First-principles data

* GaAl5As6 [Pm]: HSE06@PBE calculated band gap 2.1 eV
* ZrWTi2C4 [R-3m], biaxial ε∥ = -3%, (0001) plane: PBEsol calculated band gap 0.0 eV
* HfNbCN [P3m1]: PBE calculated band gap 0.0 eV
* Zn2VAsO7 [Cm]: PBE0 calculated band gap 4.9 eV
* PbHfN2 [P4/nmm]: MS2 calculated band gap 0.6 eV
* SnSSe, 2D slab: PBEsol (remark: doubtful: the gap is so narrow that the bands may be crossed or inverted) calculated band gap 0.1 eV
* Mg3Zn5S7Se [P3m1], under biaxial strain of +2% in the (11-20) plane, other dimensions fixed: HSE06@PBE calculated band gap 2.6 eV
* anti-K2NiF4-type Ca4Sb2O, under biaxial strain of -3% in the (001) plane, other dimensions fixed: r2SCAN calculated band gap 1.1 eV